DFT results

[harmonic transition-state theory on RPBE//rev-vdW-DF2] elementary step H2O(ad) → OH(ad) + H(ad) on acac-modified Rh(111) (ligand density 1.9 nm⁻²), 1.57 nm² cell, acac: acetylacetonate: log10 of the forward rate constant in s⁻¹ (200 °C) = 3.3, log10 of the forward rate constant in s⁻¹ (300 °C) = 5.0, log10 of the forward rate constant in s⁻¹ (400 °C) = 6.2, log10 of the backward rate constant in s⁻¹ (300 °C, per site at unit coverages) = 7.1